Computed values

formula & case & theory & remark & calculated band gap change of the undoped host at the same electron concentration in a jellium background [eV] & absorption-edge blueshift for the pristine host with as many added electrons and a uniform compensating background [eV] & electron optical effective mass (undoped host, same electron concentration, jellium background) [mₑ] & Drude plasma frequency of the pristine host with the same electron concentration and a uniform compensating background [eV] \\
\hline
InGaZnO$_{4}$ (space group R3m) with 1.56% H substitution on the O sublattice (7.7×10²⁰ cm⁻³) & crystal with Ga and Zn in separate layers, periodic array of neutral dopants, site beside 1 Ga and 3 Zn, at the undoped r2SCAN lattice, no spin-orbit coupling & r2SCAN & the same calculation in HSE06 missed its lab check & -0.001 & 1.007 & 0.390 & 1.65 \\